Calculated properties

crystal & case & theory & remark & result \\
\hline
amorphous GaZnO_x (Ga/Zn = 5/1) & Ga atom (bonded to 4 O at 1.84 to 1.86 Å), non-defective cell, melt-quench realization 6 & r2SCAN & such values missed their lab check; a learned potential made the glass & quadrupole coupling C_Q of ⁷¹Ga 16.5 MHz; field-gradient asymmetry η 0.15 \\
amorphous InGaO_x (In/Ga = 1/5) & Ga atom (bonded to 4 O; 3.03 Å from the defect) at interstitial H (charge -1; as H on metal; nearest metals Ga at 1.5 Å, Ga at 3.0 Å, Ga at 3.0 Å, Ga at 3.2 Å and Ga at 3.3 Å) & HSE06 on r2SCAN geometries & such values missed their lab check; a learned potential made the glass; usually not the lowest form at this charge & quadrupole coupling C_Q of ⁷¹Ga -23.8 MHz \\